DFT results

Within PBE+U, Co5SbO8 (R-3m) is found to have a largest spin moment on one atom of 2.700 μB. Within r2SCAN+D3(BJ), ordered MoS0.75SeTe0.25 (Cm) is found to have a volume of 20.1 Å³ per atom.